formula, symmetry, system, theory, result
Eu2Cu6Si5, I4/mmm, -, PBE+U, lattice constant a 4.114 Å; lattice constant c 25.20 Å
potassium tungstate, "C2/m, monoclinic", P = 12 GPa, r²SCANh, calculated smallest direct gap 6.336 eV